When trigonal Cs2NiGeBr6 (space group P-3m1) is calculated with r2SCAN, the atomic volume is 33 Å³/atom.

When trigonal CsAl(SO4)2 (caesium aluminium sulfate) (space group P-3m1) is calculated with r2SCAN, the volumetric mass density is 3.16 g/cm3, the ΔE vs. competing phases is 31 meV per atom and the crystal binding energy relative to isolated atoms is 4.75 eV per atom.

We ran r2SCAN on Ta4PdSi (space group P4/mcc) (no spin) and found that its formation energy from the elements is -0.3 eV per atom.

We ran PBE on hexagonal FeCoP (space group P-62m) and found that its atomic volume is 11 Å³/atom.

When orthorhombic TiCoBe4 (space group Cmmm) (spin polarisation off) is calculated with r2SCAN, the atomic volume is 10 Å³/atom.

We ran r²SCAN+U on orthorhombic LuVF6 (space group Imma) (remark: the magnetic order is undecided) and found that its largest atom-resolved magnetic moment is 1.55 μ_B, its saturation magnetization is 0.14 T and its ferromagnetic stabilization energy relative to the lowest competing magnetic order is 0.0 meV per magnetic atom.

We ran LDA on NaSb3O8 (space group P2) and found that its volumetric mass density is 6.25 g/cm3.

We ran PBE on tetragonal ZnScF5 (space group I41md) and found that its volumetric mass density is 3.12 g/cm3, its ΔE vs. competing phases is 64 meV per atom and its crystal binding energy relative to isolated atoms is 4.76 eV per atom.